First-principles data

LAK on r2SCAN geometries predicts that an O atom (bonded to 1 Ga and 2 Zn; to 1 In, 1 Ga and 2 Zn without the defect; 3.02 Å from the defect) at an O vacancy (charge 0; the missing O was bonded to 1 In and 2 Zn; nearest metals In at 2.0 Å, Zn at 2.2 Å, Zn at 2.6 Å, Ga at 3.1 Å and Ga at 3.3 Å) in amorphous InGaZnO4 of low density (4.75 g/cm³) (remark: such values missed their lab check; a learned potential made the glass; includes a lasting rearrangement of the glass) has a ¹⁷O quadrupole coupling C_Q (eQV_zz/h) of 3.62 MHz.